Simulation summary

Sc3InS6 [R3, no. 146] was studied in HSE06, where its calculated lowest direct bandgap equals 2.83 eV and its calculated fundamental gap including spin–orbit effects equals 2.38 eV.

Within r2SCAN, a LiMg2Ag2(105) slab [I4/mmm, no. 139] is found to have a γ_surf of 0.80 J m⁻².

GdY3Te4I4 [Cmm2, no. 35] was studied in HSE06, where its calculated bandgap equals 2.12 eV.

LiDyW2O8 [P2/c, no. 13] was studied in r2SCAN+rVV10 (remark: 4f levels left out), where its calculated bandgap equals 4.01 eV.